{"formula": "hexagonal Ga2CoZr6", "sg": "No. 189", "xc": "PBE", "ΔE_f [eV per atom]": -0.42}
{"formula": "TiZr4O10", "sg": "I4/mmm", "xc": "PBEsol", "V/N [Å³/atom]": 10.5}